Computed values

With HSE06 on r2SCAN geometries, we obtain for an O atom (bonded to 2 In and 1 Zn at 2.01 to 2.11 Å) in amorphous InGaZnO4 of low density (5.53 g/cm³) (defect-free, quenched sample 8) (remark: such values missed their lab check; a learned potential made the glass) a quadrupole coupling C_Q of ¹⁷O of 5.33 MHz.